DFT results

r²SCAN ΔSCF on r²SCAN+rVV10 geometries gives a surface Zr atom (bonded to 6 O; 1.8 Å below the adsorbate-free surface's top heavy atom) beside reacted HfCp(NMe2)3 (turned into C11H24HfN3 (with H from the slab, on O)) on hydroxylated monoclinic ZrO2(-111) surface (4.5 bridging OH/nm²) (coverage 0.75 per nm²) (remark: its lab check passed, but had no case like this; other products may be lower; less sure, as electrons probably drifted into a level that the hole pulls down; less sure for a transition metal in a compound) a core-level Zr 3d5/2 binding-energy shift (relative to the substrate's own line) of 0.01 eV and a final-state (screening) part of the Zr 3d5/2 shift (relative to the substrate's own line) of -0.03 eV.